Pd3NiCu2 [P4/mmm], (110) surface, 6.2 Å film by rev-vdW-DF2+SOC => calculated band gap 0.00 eV
(1 1 0)-oriented intermetallic Rh3Cu4 surface [I4/mmm, no. 139], 9.4 Å film by SCAN+rVV10 => calculated band gap 0.00 eV